At the PBE0 level, 4H-silicon carbide shows a computed smallest direct gap of 5.298 eV. Experimentally, SiC (3C, F-43m) has a smallest direct gap of 6.0 eV (298 K).

At the revTPSS level, orthorhombic Ti$_4$CN$_3$ (#65) (remark: doubtful: it includes the strain energy of another functional's geometry) shows a ΔH$_f$ of -1.65 eV/atom.

According to PBEsol, monoclinic Pb$_2$STe (#12) (+3% uniaxial strain along [001]) (remark: doubtful: the gap is so narrow that the bands may be inverted) has a direction-averaged hole mass m$_h$ (harmonic mean) of 0.125 mₑ.

At the PBEsol level, monoclinic Sn$_3$Ge$_2$Si (#8) shows a V/N of 27.8 A^3/atom.